Calculated properties

Formula	Space group	System	Functional	Remark	Result
RhPtAl2	P4/mmm	-	PBEsol+DMFT	-	largest screened d-shell local moment in the paramagnetic phase 0.046 μ_B; largest instantaneous d-shell magnetic moment 1.115 μ_B; mass enhancement m*/m 1.037
chromium sulfide chloride	P3m1	at 2 GPa	PBEsol+DMFT	-	largest screened d-shell local moment in the paramagnetic phase 3.092 μ_B; largest instantaneous d-shell magnetic moment 3.303 μ_B
Fe5CoNi	R3m	-	PBEsol+DMFT	-	largest screened d-shell local moment in the paramagnetic phase 0.962 μ_B; largest instantaneous d-shell magnetic moment 2.038 μ_B; mass enhancement m*/m 2.006
V4WC4N	R-3m	-	PBEsol+DMFT	-	largest screened d-shell local moment in the paramagnetic phase 0.225 μ_B; largest instantaneous d-shell magnetic moment 1.762 μ_B; mass enhancement m*/m 1.230
AgFe2SbTe4	Aem2	-2.4% biaxial strain in the (001) plane	PBEsol+DMFT	-	largest screened d-shell local moment in the paramagnetic phase 2.567 μ_B; largest instantaneous d-shell magnetic moment 2.731 μ_B
Hf4FeCuP2	Pm	+1% uniaxial strain along [001]	PBEsol+DMFT	-	largest screened d-shell local moment in the paramagnetic phase 0.362 μ_B; largest instantaneous d-shell magnetic moment 1.769 μ_B; mass enhancement m*/m 1.174
VCu6In	P4/mmm	-	PBEsol+DMFT	not the ground state	largest screened d-shell local moment in the paramagnetic phase 2.475 μ_B; largest instantaneous d-shell magnetic moment 2.925 μ_B
TiCo	Pnma	-	PBEsol+DMFT	-	largest screened d-shell local moment in the paramagnetic phase 0.112 μ_B; largest instantaneous d-shell magnetic moment 1.625 μ_B; mass enhancement m*/m 1.228
FeRuZn6	Cmcm	-	PBEsol+DMFT	-	largest screened d-shell local moment in the paramagnetic phase 1.844 μ_B; largest instantaneous d-shell magnetic moment 2.151 μ_B
TiAg5	Cmmm	on the lattice of MnAg5	PBEsol+DMFT	-	largest screened d-shell local moment in the paramagnetic phase 1.090 μ_B; largest instantaneous d-shell magnetic moment 1.924 μ_B; mass enhancement m*/m 1.832
RuZrNbN2	R3m	-	PBEsol+DMFT	-	largest screened d-shell local moment in the paramagnetic phase 0.158 μ_B; largest instantaneous d-shell magnetic moment 1.685 μ_B; mass enhancement m*/m 1.124
Sr3Fe2O5	Cmmm	-	PBEsol+DMFT	-	largest screened d-shell local moment in the paramagnetic phase 3.803 μ_B; largest instantaneous d-shell magnetic moment 3.848 μ_B